Within DFT-PBEsol, tetragonal ordered ZrIn0.5Al0.5 [P4/mmm] is found to have a formation energy of -0.44 eV/atom. Within DFT (LDA), tetragonal Ni2RuW [I4/mmm] is found to have a formation energy of -0.05 eV/atom. Within DFT-HSE06, Cs2MoOBr5 [I4mm] is found to have a formation energy of -1.53 eV/atom. TaHfVN3 [P-6] was studied in BEEF-vdW, where its formation energy equals -1.04 eV/atom.